Zr6RuN in P-1 | r2SCAN meta-GGA | CIELAB lightness L*: 79 | CIELAB a*: 0.00 | colour coordinate b*: 1 | chroma (C*ab): 1
tetragonal ZrMnCoSi2 in I-4m2 | r2SCAN meta-GGA | CIELAB lightness L*: 77 | CIELAB a*: 1 | colour coordinate b*: 6 | chroma (C*ab): 6
tetragonal NbSiP in I4/mmm | r2SCAN meta-GGA | wavelength of the reflectance dip: 460 nm | reflectance at the local minimum of the reflection spectrum: 42 %
tetragonal TiPd5Ge in P4/mmm | r2SCAN meta-GGA | average volume of titanium atoms by Bader partitioning: 9.6 Å3 | average volume of palladium atoms by Bader partitioning: 17.0 Å3 | average volume of germanium atoms by Bader partitioning: 13.0 Å3